DFT results

DFT (r2SCAN) run on baddeleyite-type hafnium oxide, complex of a tin-for-hafnium substitution and a sulfur-for-oxygen substitution, ground-state configuration in each charge state (remark: not checked against measurements) finished: relaxation volume (charge 0) = 7.9 Å³, slope of the formation energy with tensile biaxial strain in the (001) plane (charge 0) = -222 meV/%, slope of the formation energy with tensile strain under uniaxial stress along [100] (charge 0) = -37 meV/%
transition-state theory on rev-vdW-DF2//r²SCAN+rVV10 run on α-cristobalite SiO2(101) surface with a single-silanol density of 4.9 nm⁻², reaction O-SiH2(SiH3)* + O3 → O-SiH(SiH3)(OOOH)* (oxidant's insertion; following O-H* + Si3H8 → O-SiH2(SiH3)* + SiH4; the grafted Si is bonded to one O of the surface), in-plane supercell area 1.63 nm² (remark: not checked against measurements; one determinant describes ozone poorly) finished: log10 of the rate of crossing the barrier in s⁻¹ (from the gas at 1 Torr, per free site, 100 °C) = 4.2, log10 of the rate of crossing the barrier in s⁻¹ (from the gas at 1 Torr, per free site, 200 °C) = 3.7, log10 of the rate of crossing the barrier in s⁻¹ (from the gas at 1 Torr, per free site, 300 °C) = 3.4, log10 of the rate of crossing the barrier in s⁻¹ (from the gas at 1 Torr, per free site, 400 °C) = 3.3, log10 of the rate constant of crossing the barrier in s⁻¹ (from the adsorbed state, 100 °C) = 11.0, log10 of the rate constant of crossing the barrier in s⁻¹ (from the adsorbed state, 200 °C) = 11.2